Calculated properties

CaZn₃O₄ in Amm2, No. 38 / HSE06@PBE / calculated lowest direct band-gap energy E_dir: 2.833 eV
Al4TeSe2S in P3m1 / PBE+D3(BJ) / C13: 9.99 GPa / C33: 36.69 GPa / C44: 9.26 GPa